Computed values

rhombohedral VNbSiN (R3m), at 3 GPa
functional: DFT (PBEsol)
N(E) within ~0.2 eV of EF: 0.903 states/eV per atom
average Fermi velocity: 3.110 10⁵ m/s

GeSi7 (Pm)
functional: HSE06 hybrid DFT
calculated E_gap: 0.89 eV